First-principles data

formula	space group	method	D_calc [g cm⁻³]	avg. NN distance rNN [Å]	a [Å]	Cd–neighbour distance averaged over the 4 closest atoms [Å]	Mn–neighbour distance averaged over the 4 closest atoms [Å]
Al4CdMnO8	F-43m	HSE06 hybrid DFT	4.694	1.947	8.294	2.086	2.036